Simulation summary

A H interstitial defect in RuAsTe (space group #14) was studied in a hydrogen-like model (on r2SCAN+rVV10's band mass) (remark: a hydrogen-like estimate), where its donor ionization energy ΔED from the conduction band edge equals 0.02 eV and its distance of the deepest charge transition level from the closer band edge equals 0.02 eV.
A Cl interstitial defect in YAlHf2O7 (space group #63) was studied in r2SCAN, against HSE06's band edges, where its donor ionization energy ΔED from the conduction band edge equals 3.77 eV, its acceptor ionization energy ΔEA from the valence band edge equals 2.51 eV and its distance of the deepest charge transition level from the closer band edge equals 2.51 eV.
A Br dopant on an O site in Cd3SiO4F2 (space group #62) was studied in a hydrogen-like model (on r2SCAN's band mass) (remark: a hydrogen-like estimate), where its donor ionization energy ΔED from the conduction band edge equals 0.06 eV and its distance of the deepest charge transition level from the closer band edge equals 0.06 eV.
A H interstitial defect in MgZnSi2As4 (space group #82) was studied in r2SCAN, against HSE06's band edges, where its donor ionization energy ΔED from the conduction band edge equals 0.83 eV, its distance of the deepest charge transition level from the closer band edge equals 0.83 eV, its acceptor ionization energy ΔEA from the valence band edge equals 0.98 eV and its formation energy of H_i⁺ at the VBM equals 0.85 eV.
A H interstitial defect in copper selenophosphate (space group #31) was studied in r2SCAN, against HSE06's band edges, where its donor ionization energy ΔED from the conduction band edge equals 0.52 eV, its acceptor ionization energy ΔEA from the valence band edge equals 0.54 eV, its distance of the deepest charge transition level from the closer band edge equals 0.52 eV and its E_f(H_i⁺) at the VBM referenced to H2(g) equals 1.26 eV.
Interstitial H in In2Si2O7 (space group Fd-3m) was studied in a hydrogen-like model (on r2SCAN's band mass) (remark: a hydrogen-like estimate), where its donor ionization energy ΔED from the conduction band edge equals 0.01 eV and its distance of the deepest charge transition level from the closer band edge equals 0.01 eV.
A H interstitial defect in scandium carbodiimide (space group #167) was studied in r2SCAN, against HSE06's band edges, where its donor ionization energy ΔED from the conduction band edge equals 1.87 eV, its distance of the deepest charge transition level from the closer band edge equals 1.87 eV, its acceptor ionization energy ΔEA from the valence band edge equals 2.80 eV and its formation energy of H_i⁺ at the VBM equals -1.11 eV.
A H interstitial defect in Be3CdPo4 (space group #121) was studied in r2SCAN, against HSE06's band edges, where its donor ionization energy ΔED from the conduction band edge equals 1.28 eV, its acceptor ionization energy ΔEA from the valence band edge equals 0.33 eV, its distance of the deepest charge transition level from the closer band edge equals 0.33 eV and its formation energy of H_i⁺ at the VBM equals 1.43 eV.
A vacancy on the O sublattice in Mg3ZnO4 (space group #8) was studied in r2SCAN, against HSE06's band edges, where its donor ionization energy ΔED from the conduction band edge equals 2.18 eV and its distance of the deepest charge transition level from the closer band edge equals 2.18 eV.
Within r2SCAN+rVV10, against HSE06's band edges, interstitial H in W2Se3S (space group Pnma) is found to have a donor ionization energy ΔED from the conduction band edge of 0.35 eV, a distance of the deepest charge transition level from the closer band edge of 0.35 eV and a formation energy of H_i⁺ at the VBM of 1.03 eV.
Within r2SCAN, against HSE06's band edges, a H interstitial defect in Mg2Be2As2Te (space group #166) is found to have a donor ionization energy ΔED from the conduction band edge of 0.94 eV, an acceptor ionization energy ΔEA from the valence band edge of 0.30 eV, a distance of the deepest charge transition level from the closer band edge of 0.30 eV and a formation energy of H_i⁺ at the VBM of 1.56 eV.
Within a hydrogen-like model (on r2SCAN's band mass), interstitial H in orthorhombic NaTaO3 (space group Pnma) (remark: a hydrogen-like estimate) is found to have a donor ionization energy ΔED from the conduction band edge of 0.00 eV and a distance of the deepest charge transition level from the closer band edge of 0.00 eV.
An In dopant on a Sn site in BaSnS2 (space group #14) was studied in r2SCAN, against HSE06's band edges, where its donor ionization energy ΔED from the conduction band edge equals 1.70 eV, its acceptor ionization energy ΔEA from the valence band edge equals 0.92 eV, its distance of the deepest charge transition level from the closer band edge equals 0.92 eV, its acceptor-related emission peak energy equals 0.75 eV and its classical capture barrier equals 0.22 eV.
A K interstitial defect in BaYScO4 (space group #62) was studied in a hydrogen-like model (on r2SCAN's band mass) (remark: a hydrogen-like estimate), where its donor ionization energy ΔED from the conduction band edge equals 0.02 eV and its distance of the deepest charge transition level from the closer band edge equals 0.02 eV.
Within r2SCAN, against HSE06's band edges, a H interstitial defect in monoclinic lanthanum vanadate is found to have a donor ionization energy ΔED from the conduction band edge of 1.36 eV, an acceptor ionization energy ΔEA from the valence band edge of 4.80 eV, a distance of the deepest charge transition level from the closer band edge of 1.36 eV and an E_f(H_i⁺) at the VBM referenced to H2(g) of -2.34 eV.
Interstitial H in r-BN (space group R3m) was studied in r2SCAN+rVV10, against HSE06's band edges, where its donor ionization energy ΔED from the conduction band edge equals 2.43 eV, its acceptor ionization energy ΔEA from the valence band edge equals 2.97 eV, its distance of the deepest charge transition level from the closer band edge equals 2.43 eV and its formation energy of H_i⁺ at the VBM equals -0.19 eV.